Computed values

Crystal  Case  Method  Remark  Result
O-Ru(C5H5)*-bearing amorphous Al2O3 (7.2 OH per nm²) from O-H* + Ru(C5H5)2 → O-Ru(C5H5)* + C5H6  reaction Ru(C5H5)* + H2 → RuH(C5H5)* + H* (with that H on an atom that held the fragment), 1.11 nm² supercell, gas pressure 10 Pa  transition-state theory on rev-vdW-DF2//r2SCAN+rVV10  not checked against measurements; one patch of a glass that a learned potential made; the slab has a lower form  log k_b (base 10, backward reaction, s⁻¹) at 250 °C 8.5
W(110), with half a layer of O in threefold hollows (2×1)  reaction Hf(NMe2)4 → C8H23HfN4* + H* (by C-H scission, on the surface's metal atoms; Hf(NMe2)4 = tetrakis(dimethylamido)hafnium) at a full inhibitor layer of butanethiol (bound by BuSH → C4H9S* + ½ H2; 5.3 per nm²), less one molecule per cell,, 1.70 nm² cell, gas at 10 Pa  transition-state theory on r2SCAN+rVV10  not checked against measurements; a product has no bond to the surface, and might desorb; the reference layer relaxed to a lower form; with estimated vibrations  log k_b (base 10, backward reaction, s⁻¹) at 250 °C 3.7
bare Cu(111) slab  reaction Hf(MeCp)2Me2 → Hf(MeCp)2Me* + Me* (Hf(MeCp)2Me2 = dimethylbis(methylcyclopentadienyl)hafnium) at a full inhibitor layer of butanethiol (bound by BuSH → C4H9S* + ½ H2; 6.1 per nm²), 1.48 nm² supercell, gas pressure 10 Pa  transition-state theory on rev-vdW-DF2//r2SCAN+rVV10  not checked against measurements; a higher saddle may lie on the way; a product has no bond to the surface, and might desorb; a surface atom is drawn up, over an unknown barrier; from a constrained structure, not a true saddle; the top may be a constrained point on the way into the layer; with estimated vibrations  log k_b (base 10, backward reaction, s⁻¹) at 250 °C 1.0
hydroxylated monoclinic HfO2(-111) slab with a terminal OH density of 2.3 nm⁻² and a bridging OH density of 2.3 nm⁻²  reaction O-H* + MoF6 → O-MoF5* + HF (with that O pulled off the surface), 1.31 nm² supercell, gas pressure 10 Pa  transition-state theory on rev-vdW-DF2//r2SCAN+rVV10  this method missed its lab check on sticking probabilities; a lower path may exist; with estimated vibrations  log k_b (base 10, backward reaction, s⁻¹) at 250 °C 9.8; log10 of the reaction probability per surface collision at 250 °C 0.0
bare cubic TaN(100), distorted  reaction Ru(acac)3 → Ru(acac)2* + acac* (Ru(acac)3 = tris(acetylacetonato)ruthenium), 1.54 nm² supercell, gas pressure 10 Pa  transition-state theory on optB88-vdW//r2SCAN+rVV10  r2SCAN+rVV10 missed its lab check on sticking probabilities; from a constrained structure, not a true saddle; its electronic state is in doubt; the ideal slab's distortion is peculiar to this cell; with estimated vibrations  log k_b (base 10, backward reaction, s⁻¹) at 250 °C -11.7
Si(100)-(2×1) with two Cl per dimer, one on each dimer atom  reaction Cl* + HfCp(NMe2)3 → NMe2* + Hf(C5H5)Cl(NMe2)2 (HfCp(NMe2)3 = (cyclopentadienyl)tris(dimethylamido)hafnium), 1.18 nm² supercell, gas pressure 10 Pa  transition-state theory on optB88-vdW//r2SCAN+rVV10  r2SCAN+rVV10 missed its lab check on sticking probabilities; a lower path may exist  log k_b (base 10, backward reaction, s⁻¹) at 250 °C -6.3; log10 of the reaction probability per surface collision at 250 °C -13.0
bare TiN(100)  reaction RuO4 → RuO3* + O* at a full inhibitor layer of diethyl sulfide (bound by Et2S → C2H5S* + C2H5*; 2.2 per nm²), 1.78 nm² cell, gas at 10 Pa  transition-state theory on rev-vdW-DF2//r2SCAN+rVV10  not checked against measurements; an unconfirmed saddle; other bonds change too; with estimated vibrations  log k_b (base 10, backward reaction, s⁻¹) at 250 °C 5.9; log10 of the reaction probability per surface collision at 250 °C 0.0
bare Mo(110) slab  reaction Mo(CO)6 → Mo(CO)5* + CO* at a full inhibitor layer of iodoethane (bound by EtI → C2H5* + I*; 2.6 per nm²), less one molecule per cell,, 1.54 nm² supercell, gas pressure 10 Pa  transition-state theory on rev-vdW-DF2//r2SCAN+rVV10  not checked against measurements; from a constrained structure, not a true saddle; other bonds change too; the inhibitors move aside, over an unknown barrier; the rate leaves out the wait in a deeper state, so may be far too fast; the top is only an upper limit; the top may be a constrained point on the way into the layer; with estimated vibrations  log k_b (base 10, backward reaction, s⁻¹) at 250 °C -11.1; log10 of the reaction probability per surface collision at 250 °C 0.0
bare Ru(10-10) slab  reaction MoOCl4 → MoOCl3* + Cl*, 0.92 nm² supercell, gas pressure 10 Pa  transition-state theory on optB88-vdW//r2SCAN+rVV10  r2SCAN+rVV10 missed its lab check on sticking probabilities; its electronic state is in doubt; other bonds change too; r2SCAN+rVV10's magnetism here may be an artefact  log k_b (base 10, backward reaction, s⁻¹) at 250 °C 3.7; log10 of the reaction probability per surface collision at 250 °C 0.0
bare Pt(111)  reaction Ru(acac)3 → C15H20O6Ru* + H* (by C-H scission; Ru(acac)3 = tris(acetylacetonato)ruthenium), 1.67 nm² cell, gas at 10 Pa  transition-state theory on rev-vdW-DF2//r2SCAN+rVV10  this method missed its lab check on sticking probabilities  log k_b (base 10, backward reaction, s⁻¹) at 250 °C -0.1
α-cristobalite SiO2(101) surface with 4.9 Si-H groups per nm²  reaction Si-H* + Mo(PhEt)2 → Si-Mo(PhEt)(PhEt·H)* (Mo(PhEt)2 = bis(ethylbenzene)molybdenum), 1.63 nm² supercell, gas pressure 10 Pa  transition-state theory on rev-vdW-DF2//r2SCAN+rVV10  this method missed its lab check on sticking probabilities; a lower path may exist; the path runs on past a lower product; the saddle may be that of another motion; with estimated vibrations  log k_b (base 10, backward reaction, s⁻¹) at 250 °C 9.6
amorphous Si3N4 with 4.3 NH2 and 4.3 NH per nm², carrying the product of Ru(PhEt)(Et-chd) → Ru(PhEt)* + Et-chd  reaction Ru(PhEt)* + H2 → Ru(PhEt)(H2) (which leaves the surface, with the co-reactant's H-H bond parted), 1.16 nm² supercell, gas pressure 10 Pa  transition-state theory on r2SCAN+rVV10  not checked against measurements; a higher saddle may lie on the way; a lower path may exist; a spin crossing wasn't calculated; an upper limit; its edge-sharing tetrahedra may be unusually reactive; its electronic state is in doubt; one patch of a glass that a learned potential made; the precursor's own reaction is doubtful; the reference surface relaxed to a lower form; the slab has a lower form; the surface rearranged as it relaxed  log k_b (base 10, backward reaction, s⁻¹) at 250 °C 6.3; log10 of the reaction probability per surface collision at 250 °C -5.8
native oxide of Co metal (wurtzite CoO(0001) model, 5.7 bridging OH groups per nm²)  reaction O-H* + Ru(tmm)(CO)3 → O-Ru(CO)3(tmm·H)* (Ru(tmm)(CO)3 = tricarbonyl(trimethylenemethane)ruthenium) at a full inhibitor layer of butanethiol (bound by BuSH + OH* → C4H9S* + H2O; 5.7 per nm²), less one molecule per cell,, 1.40 nm² supercell, gas pressure 10 Pa  transition-state theory on HSE06-D3(BJ)//r2SCAN+rVV10  not checked against measurements; a higher saddle may lie on the way; from a constrained structure, not a true saddle; other bonds change too; with estimated vibrations  log k_b (base 10, backward reaction, s⁻¹) at 250 °C -4.5
hydroxylated wurtzite ZnO(0001), with 5.6 bridging OH per nm²  reaction Hf(NMe2)4 → Hf(NMe2)3* + NMe2* (Hf(NMe2)4 = tetrakis(dimethylamido)hafnium) at a full inhibitor layer of (dimethylamino)trimethylsilane (bound by SiMe3(NMe2) + H* → SiC3H9* + C2H7N; 2.8 per nm²), 1.44 nm² cell, gas at 10 Pa  transition-state theory on rev-vdW-DF2//r2SCAN+rVV10  not checked against measurements; an unconfirmed saddle; in the adsorbed product the ligand only bridges to the surface; the polar slab has an unscreened field; with estimated vibrations  log k_b (base 10, backward reaction, s⁻¹) at 250 °C 4.2
clean C54-TiSi2(001)  reaction [C2H5O]* + MoCl5 → Cl* + [C2H5O]MoCl4 at a full inhibitor layer of ethanol (bound by EtOH → C2H5O* + H*; 5.1 per nm²), 1.57 nm² supercell, gas pressure 10 Pa  transition-state theory on rev-vdW-DF2//r2SCAN+rVV10  not checked against measurements; an unconfirmed saddle; the slab has a lower form; with estimated vibrations  log k_b (base 10, backward reaction, s⁻¹) at 400 °C 5.9; log10 of the reaction probability per surface collision at 400 °C -4.0